Calculated properties

lanthanum chromium oxide LaCrO3 (space group Pnma, No. 62), temperature: 600, mass of: La, mass: 52.0 / Boltzmann equation in r2SCAN+U, with La's mass set to 52 (remark: without scattering by spins) / mean lattice thermal conductivity at 600 K by the Boltzmann equation in r2SCAN+U, with one element's mass changed 3.92 W/(m K) / lattice thermal conductivity in its best direction at 600 K by the Boltzmann equation in r2SCAN+U, with one element's mass changed 4.41 W/(m K) / lattice thermal conductivity in its worst direction at 600 K by the Boltzmann equation in r2SCAN+U, with one element's mass changed 3.36 W/(m K) / ratio of the best direction's lattice thermal conductivity to the worst's at 600 K by the Boltzmann equation in r2SCAN+U, with one element's mass changed 1.31 / mean lattice thermal conductivity with one isotope of each element at 600 K by the Boltzmann equation in r2SCAN+U, with one element's mass changed 3.92 W/(m K) / lattice thermal conductivity along a at 600 K by the Boltzmann equation in r2SCAN+U, with one element's mass changed 3.99 W/(m K)